First-principles data

r²SCAN+rVV10 gives the reaction Al* + F* + SiCl4(g) → AlCl* + SiFCl3(g) at a top Al atom (originally bonded to 3 F and 3 O) on fluorinated α-Al₂O₃(0001), θ(F) = 10.2 nm⁻² (1.37 nm² cell of a rebuilt version of the surface) (remark: not checked against measurements; the surface has many rebuilt forms, and lower ones may exist) a ΔE_uptake of the ligand of -0.52 eV.
HSE06 on r²SCAN geometries predicts that an O atom (bonded to 3 Ga at 1.85 to 2.09 Å) (the lower in coupling of 2 such) in In-Ga-Zn oxide (amorphous, 1:4:1 metal atomic ratio) (no defects, quench #8) (remark: such values missed their lab check; a learned potential made the glass) has a ¹⁷O quadrupole coupling constant (C_Q) of 4.01 MHz.
rev-vdW-DF2 gives the band of the C-C stretch of CH3 bonded to C (mixed with the rock of CH3 bonded to C; skeletal bend at C bonded to three C and O; the higher in wavenumber of 2 such; 2 modes per cell) at the reacting site after the step O-HfCl3* + tBuOH → O-HfCl2(OtBu)* + HCl (earlier: HfCl4 binds at O-H and loses Cl as HCl) on (101) surface of α-cristobalite SiO₂ with 4.9 Q³ silanols/nm² (cell area 1.6 nm²) (remark: not checked against measurements; the product may have lower forms) an IR intensity per cell with the field normal to the surface of 7.8 km/mol.
hybrid DFT (HSE06) predicts that S(Ge) in Ge (most favourable atomic arrangement for each defect charge) has a lowest eigenvalue of the elastic dipole tensor in charge state 0 (positive for lattice expansion) of -3.1 eV, a P2 (q = 0), elastic dipole tensor eigenvalue with P1 ≤ P2 ≤ P3 (positive for expansion) of -3.1 eV and a largest eigenvalue of the defect force-dipole tensor at charge 0 (positive when the defect expands the lattice) of 9.5 eV.